PPbRb [P63mc, no. 186] (lattice fixed to that of RbPbAs) was studied in HSE06, where its calculated lowest direct bandgap equals 1.095 eV and its hole eff. mass (directional harmonic avg.) equals 0.506 m_0.

Within WC, AuPd2Pt [P4/mmm, no. 123] ((001) in-plane biaxial strain of +2%) is found to have a mean density of states in a window of roughly ±0.2 eV centred on EF of 1.504 states/eV per atom and a mean Fermi velocity ⟨vF⟩ of 2.639 10⁵ m/s.

AuFe [R-3m, no. 166] (alternating spin-up and spin-down (10-11) planes) was studied in PBEsol, where its crystallographic density Dx equals 14.45 g/cm3 and its average nearest-neighbour interatomic distance equals 2.688 Å.

Within r2SCAN, Mg2CuGaSe4 [Aem2] is found to have a V/N of 24 Å3/atom.

Within LAK, Co2TiSi2 [I4/mmm] (remark: doubtful: it includes the strain energy of another functional's geometry) is found to have an E_f of -0.4 eV atom⁻¹.

AsIn4P3Sr4 [Pm, no. 6] was studied in HSE06, where its calculated bandgap equals 0.0 eV.

CrMgRu2Zn [Pmmn, no. 59] ((100) in-plane biaxial strain of +1.5%) was studied in PBEsol, where its mean density of states in a window of roughly ±0.4 eV centred on EF equals 0.798 states/eV per atom, its E(ε) − E(0) equals 4.335 meV atom⁻¹ and its average of the two in-plane principal stresses (tension taken as positive) equals 3.052 GPa.

Within r2SCAN+D3(BJ), 1T-TiTe2 [P-3m1] (-3% biaxial strain in the (11-20) plane) is found to have a mean density of states in a window of roughly ±0.2 eV centred on EF of 0.414 states/eV per atom, a mean Fermi velocity ⟨vF⟩ of 4.305 10⁵ m/s, an E(ε) − E(0) of 11.85 meV atom⁻¹ and an average of the two in-plane principal stresses (tension taken as positive) of -2.557 GPa.

C3H3BrN2O3 [P21/m, no. 11] was studied in r2SCAN+rVV10, where its E_f equals -0.1 eV atom⁻¹.

Within mBJ, CaH6IrNa [P4/nmm, no. 129] ((001) plane strained biaxially by +1.6%, remaining dimensions unchanged) is found to have an average electron effective mass of 0.71 m_0.

AmOCl [P4/nmm] (+1.5% uniaxial strain along [110]) was studied in AM05+U, where its largest on-site spin moment equals 6.115 μ_B.

Within MEAM (force field), Co4Cr [I4/m, no. 87] is found to have a K0 of 193 GPa.

CdPb2Se4Zn [Pmmm, no. 47] was studied in vdW-DF2, where its E_f equals -0.5 eV atom⁻¹.

Al3Ga3N7Sc [Cm, no. 8] (uniaxial [010] strain of -4.5%, laterally clamped) was studied in HSE06, where its calculated lowest direct bandgap equals 4.159 eV.

Within rev-vdW-DF2, AgIn2Ni3Zr2 [P-4m2, no. 115] is found to have a mean density of states in a window of roughly ±0.2 eV centred on EF of 0.672 states/eV per atom.

Within rVV10, C12H8Br2AuN4 [P-1, no. 2] (remark: doubtful: the cells may be in different spin or electronic states, so their differences needn't come from the stated change) is found to have an E_f of 0.0 eV atom⁻¹.